{"formula": "trigonal PbInGaF₆", "sg": "P312", "xc": "r²SCAN shifted to the HSE06 gap", "refractive index at 589 nm (E ⊥ c)": 1.75, "refractive index at 589 nm for light polarized along c": 1.72}
{"formula": "monoclinic USb₂O₆", "sg": "C2/m", "xc": "r²SCAN+rVV10", "elastic stiffness constant C11 [GPa]": 93.1, "elastic stiffness constant C12 [GPa]": 46.7, "elastic stiffness constant C13 [GPa]": 25.0, "elastic stiffness constant C22 [GPa]": 194, "elastic stiffness constant C23 [GPa]": 7.0, "elastic stiffness constant C33 [GPa]": 59.9}
{"formula": "tetragonal V₂Co₉Al", "sg": "P4/mmm", "xc": "r2SCAN", "reflectance dip wavelength [nm]": 460, "reflectance at the dip minimum [%]": 60}
{"formula": "Cs4Mg2PbSn", "sg": "Amm2", "xc": "r²SCAN shifted to the HSE06 gap", "calculated onset energy in excess of the band gap Eg [eV]": 0.42, "absorption threshold for vertical transitions at α = 10 μm⁻¹ [eV]": 1.38, "linear absorption coefficient (direct transitions, 589 nm) [per μm]": 67, "ideal solar cell efficiency for a 0.5 μm thick absorber with direct absorption only [%]": 13.1}
{"formula": "monoclinic K₂SmBiSe₄", "sg": "P2/m", "xc": "r²SCAN+rVV10 shifted to the HSE06 gap", "n (λ = 589 nm, E nearly ⊥ ab)": 2.65, "index of refraction at 5° to the a-axis for a wavelength of 589 nm": 2.97, "real part of the refractive index for E ∥ b at 589 nm": 3.02}
{"formula": "SnIrSe3", "sg": "P21/m", "xc": "r²SCAN+rVV10", "electric field gradient Vzz at Sn [×10²¹ V/m²]": -4.36, "asymmetry parameter of the electric field gradient at Sn": 0.47}
{"formula": "orthorhombic ScZnSi", "sg": "Pnma", "xc": "r2SCAN", "Sc-3d N(EF) per eV per Sc atom": 1.22, "Zn-3d N(EF) per eV per Zn atom": 0.016, "Si-3p N(EF) per eV per Si atom": 0.12}
{"formula": "orthorhombic PdRhVS₄", "sg": "Imma", "xc": "r2SCAN", "average Bader volume per Pd atom [Å³]": 19.4, "average Bader volume per Rh atom [Å³]": 14.1, "average Bader volume per V atom [Å³]": 9.3, "average Bader volume per S atom [Å³]": 19.9}
{"formula": "C17H11Cl2N3Zn", "sg": "P-1", "xc": "r²SCAN+rVV10", "formation energy per atom [eV/atom]": -0.1}
{"formula": "La2MnCuAs2O2", "sg": "P-4m2", "xc": "r2SCAN", "formation energy per atom [eV/atom]": -2.1}
{"formula": "orthorhombic perovskite lanthanum manganite", "xc": "r²SCAN+U", "O 2p orbital occupancy per atom": 4.9, "occupied O 2p band center relative to the Fermi level [eV]": -4.24}
{"formula": "C14H19NO", "sg": "Pc", "xc": "r²SCAN+rVV10", "electron effective mass m* [m_0]": 3.00}
{"formula": "orthorhombic PdAu", "sg": "Pmma", "xc": "r2SCAN", "rigidity modulus [GPa]": 39.1, "Young's modulus [GPa]": 109, "transverse contraction ratio": 0.39, "mass per unit volume [g/cm³]": 15.5, "bulk modulus under hydrostatic loading [GPa]": 166, "universal anisotropy index A^U": 1.1}
{"formula": "Ba9Ge4O", "sg": "I4/m", "xc": "r2SCAN", "electron density-of-states effective mass [m_0]": 0.42, "effective density of states for electrons at T = 300 K [per cm³]": 6.7e+18, "energy separation to the next conduction band [eV]": 0.24, "effective mass of holes [m_0]": 1.1, "valence band DOS mass [m_0]": 1.9, "effective density of states in the valence band at 300 K [per cm³]": 6.7e+19}
{"formula": "monoclinic C₁₀H₆Ag₂N₁₀O₆", "sg": "C2/c", "xc": "r²SCAN+rVV10 shifted to the HSE06 gap", "index of refraction at 589 nm for light polarized 40° from the c-axis": 1.94, "index of refraction at 26° to the a-axis for a wavelength of 589 nm": 2.35, "real part of the refractive index for E ∥ b at 589 nm": 2.41}
{"formula": "orthorhombic Yb₂AlGe₃", "sg": "Pnma", "xc": "r2SCAN", "Yb-5d N(EF) per eV per Yb atom": 0.26, "Yb-4f N(EF) per eV per Yb atom": 1.49, "Al-3p N(EF) per eV per Al atom": 0.10, "Ge-4s N(EF) per eV per Ge atom": 0.013, "Ge-4p N(EF) per eV per Ge atom": 0.22}
{"formula": "tetragonal Ru₂NbAl", "sg": "P4/mmm", "xc": "r2SCAN", "product of resistivity and electron mean free path along the least favourable axis [×10⁻¹⁶ Ω m²]": 38.5}
{"formula": "orthorhombic YMgIr", "sg": "Pnma", "xc": "r2SCAN", "formation energy per atom [eV/atom]": -0.7}
{"formula": "monoclinic Eu(OH)F", "sg": "C2/m", "xc": "r2SCAN", "mh* along b [m_0]": 47}
{"formula": "tetragonal YZrAg₄", "sg": "P4/mmm", "xc": "r2SCAN", "net spin moment [Bohr magnetons per atom]": 0.0}
{"formula": "C10H6F4O4", "sg": "P21/c", "xc": "r²SCAN+rVV10", "pressure coefficient of the band gap dE_g/dP [meV/GPa]": -143, "calculated bandgap volume deformation potential αV [eV]": 1.98, "calculated V(∂Eg^dir/∂V) [eV]": 1.66, "bulk modulus under hydrostatic loading [GPa]": 13.8}
{"formula": "orthorhombic Sr(BF₄)Br", "sg": "Pmn2₁", "xc": "r2SCAN", "average Bader volume per Sr atom [Å³]": 17.8, "average Bader volume per B atom [Å³]": 1.0, "average Bader volume per Br atom [Å³]": 32.7, "average Bader volume per F atom [Å³]": 14.2}
{"formula": "cubic RhCuAgZn", "sg": "F4̄3m", "xc": "r2SCAN", "volume-normalized absorption cross section of a small nanosphere in water (400–700 nm) [μm²/μm³]": 19, "volume-normalized absorption cross section of a small nanosphere in water (700–1350 nm) [μm²/μm³]": 6.1}
{"formula": "triclinic MgFe₂SbO₆", "sg": "P1", "xc": "r²SCAN+U", "average Bader volume per Mg atom [Å³]": 4.7, "average Bader volume per Fe atom [Å³]": 8.8, "average Bader volume per Sb atom [Å³]": 9.1, "average Bader volume per O atom [Å³]": 12.8}
{"formula": "triclinic C₁₂H₂₈N₁₂O₂", "sg": "P1̄", "xc": "r²SCAN+rVV10", "electron effective mass me* at 2° from a [m_0]": 7.9}
{"formula": "tetragonal CoZrSbO₆", "sg": "P4₂nm", "xc": "r²SCAN+U", "average Bader volume per Co atom [Å³]": 7.9, "average Bader volume per Zr atom [Å³]": 10.0, "average Bader volume per Sb atom [Å³]": 8.9, "average Bader volume per O atom [Å³]": 12.9}
{"formula": "rhombohedral Fr₂TaPo₃O₁₂", "sg": "R3̄m", "xc": "r2SCAN", "ε″ (interband, 3 eV)": 3.3, "ε″ (interband, 5 eV)": 1.3}
{"formula": "tetragonal CrPd₁₂Bi₃", "sg": "P4/mmm", "xc": "r2SCAN", "net spin moment [Bohr magnetons per atom]": 0.0}
{"formula": "hexagonal Na₅CuAs₂", "sg": "P6₃/mmc", "xc": "r2SCAN", "Cu–As nearest-neighbor distance [Å]": 2.27, "Na–Cu nearest-neighbor distance [Å]": 2.92, "Na–As nearest-neighbor distance [Å]": 2.94}
{"formula": "orthorhombic Y₂PdS", "sg": "Cmcm", "xc": "r2SCAN", "average Bader volume per Y atom [Å³]": 15.8, "average Bader volume per Pd atom [Å³]": 29.2, "average Bader volume per S atom [Å³]": 27.2}
{"formula": "Rb3Na3MgI8", "sg": "R-3m", "xc": "r²SCAN+rVV10", "calculated lowest direct bandgap [eV]": 3.96, "calculated energy gap including spin-orbit interaction [eV]": 3.64}
{"formula": "rhombohedral MnPd₆Au₁₂", "sg": "R3̄", "xc": "r2SCAN", "Mn 3d orbital occupancy per atom": 5.4, "occupied Mn 3d band center relative to the Fermi level [eV]": -3.18, "Pd 4d orbital occupancy per atom": 9.4, "occupied Pd 4d band center relative to the Fermi level [eV]": -2.34, "Au 5d orbital occupancy per atom": 9.8, "occupied Au 5d band center relative to the Fermi level [eV]": -3.98}